Calculated properties

A sheet of BiSbTe3 [P2/m] (2 layers) was studied in PBE+D3(BJ), where its EA equals 4.34 eV.